Calculated properties

## aluminum nitride (AlN), Pt_Al defect, charge +2, spin 1/2, about Cs symmetry, nucleus: Pt with 4 N at 1.97 to 2.03 Å, part of the defect and with the most spin
PBEsol on HSE06 geometries results
Voronoi spin population of the atom: 0.379 electrons